DFT results

monoclinic Ta2MoO6 [C2/m] | r2SCAN+U | volume: 13 Å³/atom
high-temperature LaBO3 | r2SCAN+U, at the ground state's structure | estimated depth of Ce³⁺'s 5d level below the conduction band: 0.68 eV
Cs2AuSi [I-42m] | r2SCAN | bulk modulus: 9 GPa
orthorhombic Na2PtO2 [Immm] | a fit to the RPA's screening (on r2SCAN's bands) | inverse range of the screening: 1.30 Å⁻¹
trigonal CeZr6Sn16TcO48 [P3] | r2SCAN | energy of formation: -2.3 eV/atom
monoclinic AcWO4Cl [P2_1/c] | r2SCAN | density: 7.08 g/cm³ | energy above competing phases: -34 meV/atom | cohesive energy: 6.38 eV/atom
Li4Ir7As6 [Im-3m], (211) surface | RPBE | adsorption energy of C by RPBE: 2.01 eV
monoclinic Pt4AlGe2Si [P2_1], (10-1)-oriented surface | r2SCAN | work function: 4.8 eV
rhombohedral CaCoO2 [R-3m], (10-14)-oriented surface | RPBE | adsorption energy of O by RPBE: 1.55 eV | adsorption energy of CO by RPBE: -0.41 eV | adsorption energy of O less that of CO by RPBE: 1.96 eV
Ba4Ga8Ge15 [I-42m], P on Ge's site | the study of a defect (r2SCAN, against HSE06's band edges) | defect's formation energy in mid-gap, under the growth that favours it: 0.08 eV
triclinic Ca11ZrC24 [P-1] | r2SCAN | shear modulus: 24 GPa | Young's modulus: 65 GPa
hexagonal LiCu3Zr2O6 [P6_3/mcm], (11-20)-oriented surface | r2SCAN | ionization energy: 5.2 eV